{"formula": "ruthenium aluminide", "sg": "Pm-3m", "case": "substrate-free layer, 2.95 nm thick, parallel to the (110) plane, 14 monolayers", "xc": "PBEsol + non-self-consistent spin-orbit coupling on rescaled r²SCAN geometries", "remark": "functionals differ widely on its moments", "density of states at the Fermi level [states/(eV atom)]": 0.810}